First-principles data

formula; case; functional; remark; standard free energy change ΔG° at 25 °C [kJ mol⁻¹]
aqueous conversion of [Cu(C2H4NO2)(OH)(H2O)2] (square pyramidal, doublet, ligand bound by 1 amine N and 1 carboxyl O) to [Cu(C2H4NO2)(OH)(H2O)] (square planar, doublet, ligand bound by 1 amine N and 1 carboxyl O); "balanced by liquid water; ligand, in any protonation state: glycinate"; LC-ωPBE-D3(BJ)/SMD//B3LYP-D4 with no outer waters; not checked against measurements; -5.1
aqueous conversion of [CoF3(OH)(H2O)2]⁻ (octahedral, singlet) to [CoF3(OH)(H2O)]⁻ (trigonal bipyramidal, quintet); balanced by liquid water; ωB97M-V/SMD//B3LYP-D4 with 12 explicit outer waters and a learned potential's vibrations; "not checked against measurements; unsure by about 10 kJ/mol; a species may have a lower form; a structure keeps a stray imaginary mode"; 14.0
aqueous conversion of [Hf(HPO4)(OH)3(H2O)2]⁻ (distorted octahedral, singlet, ligand bound by 1 phosphoryl O, protonated at phosphoryl O) to [Hf(HPO4)(OH)3(H2O)]⁻ (octahedral, singlet, ligand bound by 2 phosphoryl O, protonated at phosphoryl O); "balanced by liquid water; ligand, in any protonation state: phosphate"; ωB97M-V/SMD//B3LYP-D4 with no outer waters; not checked against measurements; 2.8
aqueous conversion of [Fe(C6H4NO2)(H2O)4]²⁺ (octahedral, sextet, ligand bound by 1 carboxyl O and 1 ring N) to [Fe(C6H5NO2)(OH)(H2O)4]²⁺ (octahedral, sextet, ligand bound by 1 carboxyl O, protonated at ring N); "balanced by liquid water; ligand, in any protonation state: picolinate"; PBE0-D3(BJ)/SMD//B3LYP-D4 with no outer waters; not checked against measurements; 8.4
aqueous conversion of [Fe(NO3)2(H2O)4]⁺ (octahedral, sextet, ligand bound by 2 O) to [Fe(NO3)2(H2O)3]⁺ (pentagonal bipyramidal, sextet, ligand bound by 4 O); "balanced by liquid water; ligand, in any protonation state: nitrate"; PBE0-D3(BJ)/SMD//B3LYP-D4 with no outer waters; not checked against measurements; -17.2
the aqueous conversion of [MoO2(C6H6O7)(OH)]⁻ (distorted octahedral, singlet, ligand bound by 1 alcohol O and 2 carboxyl O, protonated at carboxyl O ×2) to [MoO2(C6H6O7)(OH)(H2O)]⁻ (octahedral, singlet, ligand bound by 1 alcohol O and 1 carboxyl O, protonated at carboxyl O ×2); "balanced by liquid water; ligand, in any protonation state: citrate"; ωB97M-V/SMD//B3LYP-D4 with no outer waters; not checked against measurements; 7.9
aqueous conversion of [Fe(C5H7O2)(OH)(H2O)3]⁺ (octahedral, sextet, ligand bound by 2 carbonyl O) to [Fe(C5H7O2)(OH)(H2O)2]⁺ (trigonal bipyramidal, sextet, ligand bound by 2 carbonyl O); "balanced by liquid water; ligand, in any protonation state: acetylacetonate"; r2SCAN-D4/SMD//B3LYP-D4 with no outer waters; not checked against measurements; 8.9
the aqueous conversion of [Ti(C8H5O4)(OH)3(H2O)2] (distorted octahedral, singlet, ligand bound by 1 carboxyl O, protonated at carboxyl O) to [Ti(C8H5O4)(OH)3(H2O)] (octahedral, singlet, ligand bound by 2 carboxyl O, protonated at carboxyl O); "balanced by liquid water; ligand, in any protonation state: phthalate"; r2SCAN-D4/SMD//B3LYP-D4 with no outer waters; not checked against measurements; -7.1
aqueous conversion of [Ga(C6H4O2)2(H2O)]⁻ (trigonal bipyramidal, singlet, ligand bound by 4 phenolic O) to [Ga(C6H4O2)2(H2O)2]⁻ (octahedral, singlet, ligand bound by 4 phenolic O); "balanced by liquid water; ligand, in any protonation state: catecholate"; r2SCAN-D4/SMD//B3LYP-D4 with no outer waters; not checked against measurements; 1.9
aqueous conversion of [Cu(HPO4)(H2O)4] (square pyramidal, doublet, ligand bound by 1 phosphoryl O, protonated at phosphoryl O) to [Cu(HPO4)(H2O)3] (square pyramidal, doublet, ligand bound by 2 phosphoryl O, protonated at phosphoryl O); "balanced by liquid water; ligand, in any protonation state: phosphate"; r2SCAN-D4/SMD//B3LYP-D4 with no outer waters; not checked against measurements; -0.2
aqueous conversion of [Sc(C2H6O7P2)(H2O)5]⁺ (capped trigonal prismatic, singlet, ligand bound by 2 phosphoryl O, protonated at alcohol O and phosphoryl O ×2) to [Sc(C2H6O7P2)(H2O)6]⁺ (square antiprismatic, singlet, ligand bound by 2 phosphoryl O, protonated at alcohol O and phosphoryl O ×2); "balanced by liquid water; ligand, in any protonation state: 1-hydroxyethane-1,1-diphosphonate"; LC-ωPBE-D3(BJ)/SMD//B3LYP-D4 with no outer waters; not checked against measurements; 11.4
aqueous conversion of [LaCl(OH)(H2O)7]⁺ (capped square antiprismatic, singlet) to [LaCl(OH)(H2O)5]⁺ (pentagonal bipyramidal, singlet); balanced by liquid water; r2SCAN-D4/SMD//B3LYP-D4 with no outer waters; not checked against measurements; -4.5
the aqueous conversion of [NbO(C2O4)(OH)(H2O)2] (distorted octahedral, singlet, ligand bound by 2 carboxyl O) to [NbO(C2O4)(OH)(H2O)3] (pentagonal bipyramidal, singlet, ligand bound by 2 carboxyl O); "balanced by liquid water; ligand, in any protonation state: oxalate"; r2SCAN-D4/SMD//B3LYP-D4 with no outer waters; not checked against measurements; 6.1
aqueous conversion of [Mo(OH)5(H2O)]⁻ (distorted octahedral, triplet) to [MoO(OH)3(H2O)]⁻ (trigonal bipyramidal, singlet); balanced by liquid water; LC-ωPBE-D3(BJ)/SMD//B3LYP-D4 with no outer waters; not checked against measurements; 22.4
aqueous conversion of [NbO(HPO4)(OH)2(H2O)]⁻ (distorted octahedral, singlet, ligand bound by 2 phosphoryl O, protonated at phosphoryl O) to [NbO(HPO4)(OH)2]⁻ (square pyramidal, singlet, ligand bound by 2 phosphoryl O, protonated at phosphoryl O); "balanced by liquid water; ligand, in any protonation state: phosphate"; r2SCAN-D4/SMD//B3LYP-D4 with no outer waters; not checked against measurements; 7.0
aqueous conversion of [Ca(NH2OH)(H2O)7]²⁺ (square antiprismatic, singlet, ligand bound by 1 O on N, protonated at amine N) to [Ca(NH2OH)(H2O)6]²⁺ (capped trigonal prismatic, singlet, ligand bound by 1 O on N, protonated at amine N); "balanced by liquid water; ligand, in any protonation state: hydroxylamine"; r2SCAN-D4/SMD//B3LYP-D4 with no outer waters; not checked against measurements; -0.5
aqueous conversion of [La(SO4)(H2O)7]⁺ (capped square antiprismatic, singlet, ligand bound by 2 sulfuryl O) to [La(SO4)(H2O)7]⁺ (square antiprismatic, singlet, ligand bound by 1 sulfuryl O); ligand, in any protonation state: sulfate; PBE0-D3(BJ)/SMD//B3LYP-D4 with no outer waters; not checked against measurements; 3.6
aqueous conversion of [Cu(HO2)(OH)(H2O)3] (square pyramidal, doublet, ligand bound by 1 O, protonated at O) to [Cu(HO2)(OH)(H2O)2] (square planar, doublet, ligand bound by 1 O, protonated at O); "balanced by liquid water; ligand, in any protonation state: peroxide"; PBE0-D3(BJ)/SMD//B3LYP-D4 with no outer waters; not checked against measurements; -2.5
aqueous conversion of [Sc(C4H4O6)(H2O)4]⁺ (pentagonal bipyramidal, singlet, ligand bound by 1 alcohol OH and 2 carboxyl O, protonated at alcohol O and coordinated alcohol O) to [Sc(C4H4O6)(H2O)5]⁺ (square antiprismatic, singlet, ligand bound by 1 alcohol OH and 2 carboxyl O, protonated at alcohol O and coordinated alcohol O); "balanced by liquid water; ligand, in any protonation state: L-tartrate"; ωB97M-V/SMD//B3LYP-D4 with no outer waters; not checked against measurements; 13.6
aqueous conversion of [Ni(NO3)(OH)(H2O)4] (octahedral, triplet, ligand bound by 1 O) to [Ni(NO3)(OH)(H2O)3] (octahedral, triplet, ligand bound by 2 O); "balanced by liquid water; ligand, in any protonation state: nitrate"; PBE0-D3(BJ)/SMD//B3LYP-D4 with no outer waters; not checked against measurements; -5.0
aqueous conversion of [TaF(OH)4(H2O)] (octahedral, singlet) to [TaOF(OH)2(H2O)2] (octahedral, singlet); balanced by liquid water; LC-ωPBE-D3(BJ)/SMD//B3LYP-D4 with no outer waters; not checked against measurements; 9.6
aqueous conversion of [Zr(CO3)(OH)2(H2O)3] (pentagonal bipyramidal, singlet, ligand bound by 2 O) to [Zr(HCO3)(OH)3(H2O)2] (octahedral, singlet, ligand bound by 1 O, protonated at O); "balanced by liquid water; ligand, in any protonation state: carbonate"; LC-ωPBE-D3(BJ)/SMD//B3LYP-D4 with no outer waters; not checked against measurements; 2.0
aqueous conversion of [In(HO2)2(H2O)5]⁺ (capped octahedral, singlet, ligand bound by 2 O, protonated at O ×2) to [In(HO2)(H2O2)(OH)(H2O)3]⁺ (octahedral, singlet, ligand bound by 1 O and 1 OH, protonated at O ×2 and coordinated O); "balanced by liquid water; ligand, in any protonation state: peroxide"; LC-ωPBE-D3(BJ)/SMD//B3LYP-D4 with no outer waters; not checked against measurements; -22.3
the aqueous conversion of [La(OH)(H2O)7]²⁺ (dodecahedral, singlet) to [La(OH)(H2O)6]²⁺ (pentagonal bipyramidal, singlet); balanced by liquid water; PBE0-D3(BJ)/SMD//B3LYP-D4 with no outer waters; not checked against measurements; 0.4